Calculated properties

a ZrNI/Sb₂Te₃ heterobilayer was studied in r2SCAN+rVV10 with HSE06 band edges, where its electron barrier from Sb₂Te₃ into ZrNI equals 0.214 eV.